low-density a-InGaZnO₄ (ρ = 5.24 g/cm³), In atom (bonded to 6 O; 2.59 Å from the defect) at an O vacancy holding two H (charge +2; as one H on metal and a hydroxyl; the missing O was bonded to 2 Ga and 2 Zn; nearest metals Ga at 1.8 Å, Ga at 1.9 Å, Zn at 2.6 Å, Zn at 3.4 Å and Zn at 3.6 Å) by LAK on r²SCAN geometries (remark: such values missed their lab check, which had only other elements; a learned potential made the glass; includes a lasting rearrangement of the glass; the sign means little, as η is near 1) => ¹¹⁵In quadrupolar coupling constant C_Q 139 MHz
amorphous oxide with a metal composition of In:Ga:Zn = 2:1:1, In atom (neighbours O at 2.05, 2.06, 2.25 and 2.47 Å; H at 1.79 Å; nearest metal In at 3.05 Å; 1.79 Å from the defect) at an O vacancy holding two H (charge 0; as two H on metals; the missing O was bonded to 4 In; nearest metals In at 1.9 Å, In at 2.4 Å, In at 2.6 Å, In at 3.5 Å and In at 3.6 Å) by HSE06 on r²SCAN geometries (remark: such values missed their lab check, which had only other elements; a learned potential made the glass; includes a lasting rearrangement of the glass) => ¹¹⁵In quadrupolar coupling constant C_Q -334 MHz, EFG asymmetry parameter η 0.87
amorphous oxide with a metal composition of In:Ga:Zn = 10:1:1, In atom (bonded to 5 O; 3.22 Å from the defect) at interstitial H (charge -1; as a hydroxyl; nearest metals In at 2.6 Å, In at 2.6 Å, In at 2.8 Å, In at 2.9 Å and In at 3.0 Å) by LAK on r²SCAN geometries (remark: such values missed their lab check, which had only other elements; a learned potential made the glass; it may ionize in a larger cell; metals trap two of the electrons, and in HSE06 such forms are almost never as stable as charge +1; includes a lasting rearrangement of the glass) => ¹¹⁵In quadrupolar coupling constant C_Q 218 MHz
amorphous oxide with a metal composition of In:Ga:Zn = 3:2:1, In atom (bonded to 6 O at 2.11 to 2.34 Å), defect-free, quenched sample 1 by r2SCAN (remark: such values missed their lab check, which had only other elements; a learned potential made the glass) => ¹¹⁵In quadrupolar coupling constant C_Q -74 MHz, EFG asymmetry parameter η 0.84
amorphous oxide with a metal composition of In:Ga:Zn = 4:1:1, In atom (bonded to 6 O at 2.10 to 2.33 Å), defect-free, quenched sample 1 by LAK on r²SCAN geometries (remark: such values missed their lab check, which had only other elements; a learned potential made the glass; the sign means little, as η is near 1) => ¹¹⁵In quadrupolar coupling constant C_Q 161 MHz
amorphous oxide with a metal composition of In:Ga:Zn = 5:1:6, In atom (bonded to 4 O at 2.03 to 2.10 Å), defect-free, quenched sample 2 by HSE06 on r²SCAN geometries (remark: such values missed their lab check, which had only other elements; a learned potential made the glass) => ¹¹⁵In quadrupolar coupling constant C_Q -186 MHz
amorphous In-Ga-Zn oxide (In:Ga:Zn = 2:2:1), In atom (bonded to 4 O at 1.99 to 2.12 Å), defect-free, quenched sample 8 by HSE06 on r²SCAN geometries (remark: such values missed their lab check, which had only other elements; a learned potential made the glass; the sign means little, as η is near 1) => ¹¹⁵In quadrupolar coupling constant C_Q -366 MHz
amorphous oxide with a metal composition of In:Ga:Zn = 3:1:1, In atom (bonded to 6 O at 2.11 to 2.33 Å), defect-free, quenched sample 1 by LAK on r²SCAN geometries (remark: such values missed their lab check, which had only other elements; a learned potential made the glass) => ¹¹⁵In quadrupolar coupling constant C_Q -189 MHz
amorphous oxide with a metal composition of In:Ga:Zn = 1:1:2, In atom (bonded to 6 O at 2.11 to 2.37 Å), defect-free, quenched sample 4 by r²SCAN with semicore states (remark: such values missed their lab check, which had only other elements; a learned potential made the glass; the sign means little, as η is near 1) => ¹¹⁵In quadrupolar coupling constant C_Q 161 MHz
amorphous InGaO_x (In/Ga = 1/1), In atom (bonded to 5 O; to 6 O without the defect; 3.92 Å from the defect) at an O vacancy (charge +2; the missing O was bonded to 1 In and 2 Ga; nearest metals In at 2.1 Å, Ga at 2.2 Å, Ga at 2.3 Å, Ga at 2.7 Å and Ga at 3.2 Å) by LAK on r²SCAN geometries (remark: such values missed their lab check, which had only other elements; a learned potential made the glass; includes a lasting rearrangement of the glass) => ¹¹⁵In quadrupolar coupling constant C_Q -208 MHz
amorphous InGaO_x (In/Ga = 3/1), In atom (bonded to 4 O at 2.06 to 2.13 Å), defect-free, quenched sample 1 by r²SCAN with semicore states (remark: such values missed their lab check, which had only other elements; a learned potential made the glass) => ¹¹⁵In quadrupolar coupling constant C_Q -199 MHz
amorphous oxide with a metal composition of In:Ga:Zn = 1:1:4, In atom (bonded to 6 O at 2.06 to 2.27 Å), defect-free, quenched sample 3 by r2SCAN (remark: such values missed their lab check, which had only other elements; a learned potential made the glass) => ¹¹⁵In quadrupolar coupling constant C_Q 207 MHz, EFG asymmetry parameter η 0.61
amorphous In-Ga oxide (In:Ga = 1:5), In atom (bonded to 5 O; to 6 O without the defect; 3.16 Å from the defect) at an O vacancy holding two H (charge +2; as one H on metal and a hydroxyl; the missing O was bonded to 1 In and 3 Ga; nearest metals Ga at 1.9 Å, Ga at 2.2 Å, Ga at 2.3 Å, In at 2.5 Å and Ga at 3.6 Å) by r2SCAN (remark: such values missed their lab check, which had only other elements; a learned potential made the glass) => ¹¹⁵In quadrupolar coupling constant C_Q 314 MHz, EFG asymmetry parameter η 0.21
amorphous oxide with a metal composition of In:Ga:Zn = 4:2:3, In atom (bonded to 5 O; 3.91 Å from the defect) at interstitial H (charge -1; as H on metal; nearest metals In at 1.8 Å, Ga at 2.3 Å, Ga at 2.7 Å, Zn at 2.8 Å and Zn at 3.0 Å) by LAK on r²SCAN geometries (remark: such values missed their lab check, which had only other elements; a learned potential made the glass; usually not the lowest form at this charge) => ¹¹⁵In quadrupolar coupling constant C_Q -127 MHz
amorphous InZnO_x (In/Zn = 5/1), In atom (bonded to 6 O; 2.91 Å from the defect) at interstitial H (charge -1; as a hydroxyl; nearest metals Zn at 2.5 Å, In at 2.6 Å, In at 2.8 Å, In at 2.9 Å and In at 2.9 Å) by LAK on r²SCAN geometries (remark: such values missed their lab check, which had only other elements; a learned potential made the glass; it may ionize in a larger cell; metals trap two of the electrons, and in HSE06 such forms are almost never as stable as charge +1; includes a lasting rearrangement of the glass) => ¹¹⁵In quadrupolar coupling constant C_Q -168 MHz
amorphous InZnO_x (In/Zn = 2/1), In atom (bonded to 6 O; 3.20 Å from the defect) at an O vacancy (charge +2; the missing O was bonded to 3 In; nearest metals In at 2.2 Å, In at 2.4 Å, In at 2.6 Å, In at 3.2 Å and Zn at 3.3 Å) by HSE06 on r²SCAN geometries (remark: such values missed their lab check, which had only other elements; a learned potential made the glass) => ¹¹⁵In quadrupolar coupling constant C_Q -147 MHz
In₂O₃ with an amorphous structure, In atom (bonded to 5 O; 2.54 Å from the defect) at an O vacancy (charge +2; the missing O was bonded to 3 In; nearest metals In at 2.1 Å, In at 2.5 Å, In at 3.3 Å, In at 3.4 Å and In at 3.5 Å) by LAK on r²SCAN geometries (remark: such values missed their lab check, which had only other elements; a learned potential made the glass; includes a lasting rearrangement of the glass) => ¹¹⁵In quadrupolar coupling constant C_Q 345 MHz
amorphous oxide with a metal composition of In:Ga:Zn = 3:1:2, In atom (bonded to 5 O at 2.12 to 2.34 Å), defect-free, quenched sample 7 by r2SCAN (remark: such values missed their lab check, which had only other elements; a learned potential made the glass) => ¹¹⁵In quadrupolar coupling constant C_Q 126 MHz, EFG asymmetry parameter η 0.78
amorphous In-Ga-Zn oxide (In:Ga:Zn = 5:1:3), In atom (with a share of the trapped electrons; neighbours O at 2.10, 2.37 and 2.41 Å; nearest metal In at 3.01 Å; 1.69 Å from the defect) at an O vacancy (charge 0; the missing O was bonded to 3 In and 1 Zn; nearest metals In at 1.7 Å, In at 1.9 Å, Zn at 2.2 Å, In at 2.7 Å and In at 3.5 Å) by HSE06 on r²SCAN geometries (remark: such values missed their lab check, which had only other elements; a learned potential made the glass) => ¹¹⁵In quadrupolar coupling constant C_Q -397 MHz, EFG asymmetry parameter η 0.40
amorphous InZnO_x (In/Zn = 1/2), In atom (bonded to 5 O; to 6 O without the defect; 2.37 Å from the defect) at an O vacancy (charge 0; the missing O was bonded to 2 In and 2 Zn; nearest metals In at 2.0 Å, Zn at 2.0 Å, Zn at 2.1 Å, In at 2.4 Å and Zn at 3.4 Å) by r2SCAN (remark: such values missed their lab check, which had only other elements; a learned potential made the glass; it may ionize in a larger cell) => ¹¹⁵In quadrupolar coupling constant C_Q -269 MHz, EFG asymmetry parameter η 0.66
amorphous In-Zn oxide (In:Zn = 1:1), In atom (bonded to 5 O at 2.01 to 2.38 Å), defect-free, quenched sample 2 by r2SCAN (remark: such values missed their lab check, which had only other elements; a learned potential made the glass) => ¹¹⁵In quadrupolar coupling constant C_Q -384 MHz, EFG asymmetry parameter η 0.18
amorphous oxide with a metal composition of In:Ga:Zn = 1:3:2, In atom (bonded to 5 O; 3.85 Å from the defect) at interstitial H (charge +1; as a hydroxyl; nearest metals Ga at 2.5 Å, Ga at 2.6 Å, In at 2.9 Å, In at 3.3 Å and Zn at 3.5 Å) by HSE06 on r²SCAN geometries (remark: such values missed their lab check, which had only other elements; a learned potential made the glass; the sign means little, as η is near 1) => ¹¹⁵In quadrupolar coupling constant C_Q 243 MHz